According to r2SCAN meta-GGA, L12 FePd₃(110) surface (terminated by a half layer of FePd over 2 Pd) has a surface formation energy of 1.93 J/m^2.

At the r2SCAN+U level, GaV₃O₈(010) surface [Cm] (terminated by GaV₃O₈ over GaV₃O₈) shows a surface formation energy of 0.79 J/m^2.

At the r2SCAN meta-GGA level, Nb₃VSe₆(10-10) surface [P6₃22] (terminated by a half layer of Nb₂Se₄ over Nb₂VSe₄) shows a surface formation energy of 1.34 J/m^2.

According to r2SCAN meta-GGA, the (01-18) surface of AgAlSe2 [R-3m] (ending in Se over AgAl) has a surface formation energy of 0.32 J/m^2.

According to r2SCAN meta-GGA, Ba₃Pd₃In(001) surface [Cmcm] (terminated by a half layer of BaPd over Ba) has a surface formation energy of 0.61 J/m^2.

According to r2SCAN meta-GGA, Ba₂FeNi₂N₂(110) surface [Cmce] (terminated by a half layer of Fe over N) has a surface formation energy of 1.13 J/m^2.

At the r2SCAN meta-GGA level, YMnRuGe₂(001) surface [I-4m2] (terminated by a half layer of Y over Ge) shows a surface formation energy of 1.57 J/m^2.

At the r2SCAN meta-GGA level, the (101) surface of SrRu2Ge2 [I4/mmm] (ending in Ge over Ru) shows a surface formation energy of 1.63 J/m^2.